Calculated properties

DFT (r2SCAN) gives the (100) surface of Bi2CoLa4 [I4/mmm, #139] (5.0 Å film) a surface energy of 0.70 J/m². DFT (PBEsol) gives In3Hg2Li3Se6S2 [P1, #1] a longitudinal speed of sound in a polycrystal of 3.276 km/s, a transverse speed of sound in a polycrystal of 1.620 km/s and an elastic Debye temperature of 183.7 K. DFT (r2SCAN) predicts that a (11-20) film of BiSr2I (about 10 Å thick (on the ordered crystal's own axes), with P for the outermost Bi) has a theoretical smallest direct gap of 1.478 eV. HISS+SOC gives Ga4In4SSe7 [P1, #1] a theoretical widest gap near the Fermi level of 1.733 eV and a theoretical gap between filled and empty levels of 1.733 eV. AM05 gives a neutral Zn antisite on the Ge site (ZnGe) (site 3 of 3) in GaZn3Ca2Ge4 [P-4m2, #115] (30-atom cell, from the pure elements) (remark: doubtful: it includes the strain energy of another functional's geometry) a formation energy of 0.29 eV. optB88-vdW gives the (11-20) surface of InSnRbCl6 [P312, #149] (7.0 Å film) an ionization energy of 6.92 eV. DFT (LDA) predicts that Ba4Si2Te7S [Pm] has an electron effective mass of 0.50 electron masses. hybrid DFT (HSE06) gives Pd2LaSbP [P4/nmm, #129] a theoretical band gap of 0.00 eV. DFT (r2SCAN) predicts that a neutral O vacancy (Vac_{O}) (next to 1 Ti and 2 V) in VTiO4 [Pnc2, #30] (24-atom cell, from the pure elements) has a formation energy of 4.00 eV. hybrid DFT (HSE06) gives BiHg2Ba2K2Sb [P-4m2, #115] a hole mass (harmonic mean over directions) of 0.301 m_e and an energy of mixing from KBaHgBi and KBaHgSb in the F-43m structure of 0.147 meV/atom. hybrid DFT (HSE06) gives Zn2AuCu5Y8 [I4/mmm, #139] (remark: doubtful: it includes the strain energy of another functional's geometry) a formation energy of -0.37 eV per atom. GAM predicts that a neutral Ti vacancy (VTi) (12-fold site) in Ti3B2 [P4/mbm, #127] (30-atom cell) has a density of states within about 0.4 eV of the Fermi level of 0.797 states/eV per atom.